Computed values

SrAgSi3 (I4mm) by mBEEF → volume 19.5 Å³ per atom
Ca2In3GaTe8 (Pm), +1.2% biaxial strain in the (010) plane by PET-OMat-S (machine-learned potential) → E_strain 1.662 meV atom⁻¹, direction-averaged in-plane stress σip (positive for tension) 0.622 GPa
YCu2Si2 (I4/mmm) by DFT-r2SCAN → volume 15.6 Å³ per atom
InS (Pnnm), +1% biaxial strain in the (100) plane by DFT-r2SCAN → static dielectric constant κ 14.3